First-principles data

Compound & Functional & Remark & Log10 of the forward rate constant in s⁻¹ (200 °C) & Log10 of the forward rate constant in s⁻¹ (300 °C) & Log10 of the forward rate constant in s⁻¹ (400 °C) & Log10 of the backward rate constant in s⁻¹ (300 °C, per site at unit coverages) \\
\hline
reaction Ru(CH3)Cp(CO)* → Ru(CH3)(CO)* + (Cp)* on Ru(0001) & harmonic transition-state theory on optB88-vdW//rev-vdW-DF2 & the same calculation in rev-vdW-DF2 missed its lab check on barriers; DFT didn't follow the whole path & 7.1 & 8.1 & 8.9 & 0.0 \\